First-principles data

* RaAuOF in #129: DFT (PBEsol) E_form -1.75 eV/atom
* In₄Al₂P₃Sb₃ in #156: DFT (r2SCAN) E_form -0.30 eV/atom
* titanium germanide (TiGe₃) in #139: DFT (PBEsol) E_form -0.13 eV/atom
* titanium palladium nitride (Ti₂PdN) in #166: hybrid DFT (HSE06) (remark: doubtful: it includes the strain energy of another functional's geometry) E_form -1.26 eV/atom
* lead zinc telluride (Pb₃Zn₂Te₅) in #119: DFT (r2SCAN) E_form -0.32 eV/atom
* copper titanium phosphide (Cu₂TiP₂) in #164: TPSS (remark: doubtful: it includes the strain energy of another functional's geometry) E_form -0.49 eV/atom
* ordered Hf₀.₂₅Ti₀.₇₅O₂ in #21: SCAN+rVV10 (remark: doubtful: it includes the strain energy of another functional's geometry) E_form -3.56 eV/atom
* BeAg2GeTe3Se in P1: hybrid DFT (HSE06) E_form -0.29 eV/atom